crystal & case & theory & remark & separation between the attacked Ge and the departing Ge [Å] & Ge(attacked)–Cl(molecule) distance [Å] & distance between the Cl of the molecule and the transferred H [Å] & Ge(leaving)–H(transferred) distance [Å] \\
\hline
GeSe in non-crystalline form & reaction Ge-Ge + HCl → Ge-Cl + H-Ge of one molecule with one Ge-Ge bond, at one 2.59 Å bond picked for a low product, with the attacked Ge bonded to 2 Se and 1 Ge, and the leaving Ge to 3 Se and 1 Ge at angles of 107°, 116° and 122° to the bond, in the product & r2SCAN+rVV10 & a learned potential made the glass; the molecule splits at another bond first & 4.13 & 2.25 & 4.90 & 1.54 \\